Computed values

| crystal | symmetry | observed | functional | highest phonon frequency at q = 0 for the cell used in the calculation [1/cm] | Poisson's ratio ν_H in the Hill approximation |
|---|---|---|---|---|---|
| Li | Fm-3m | Li (Im-3m): Poisson's ratio = 0.362 | DFT-PBEsol | 351.4 | 0.319 |